Calculated properties

When NaCo2S2 (space group Pnma) is calculated with DFT (r2SCAN), the volume is 16.2 Å³/atom.
When Bi1 Ga1 S3 (space group Ama2, No. 40) is calculated with hybrid DFT (HSE06), the theoretical least direct gap is 2.51 eV and the theoretical band gap with spin-orbit coupling is 1.95 eV.